An O atom (bonded to 2 In and 1 Ga; 2.90 Å from the defect) at an O vacancy holding one H (charge -1; as H on metal; the missing O was bonded to 2 In and 1 Ga; nearest metals Ga at 1.8 Å, In at 2.2 Å, Zn at 2.7 Å, Ga at 3.0 Å and In at 3.2 Å) in a-InGaZnO4 at a low density of 4.75 g/cm³ was studied in HSE06 on r2SCAN geometries (remark: such values missed their lab check; a learned potential made the glass; it may ionize in a larger cell; metals trap two of the electrons, and in HSE06 such forms are almost never as stable as charge +1; the sign means little, as η is near 1), where its ¹⁷O quadrupole coupling constant (C_Q) equals 4.79 MHz.
Within r2SCAN+rVV10, MeOH adsorbed on dried amorphous SiO2, with strained, exposed Si and 1.4 free OH per nm² (not dissociated, surface concentration 0.69E14 cm-2) (remark: one small patch, and a learned potential made the glass; the surface is metastable, as it has a lower form) is found to have a Bader charge on the adsorbate (net, positive for electron loss) of 0.03 e and an adsorption-induced change in vacuum level, ΔE_vac of -0.83 eV.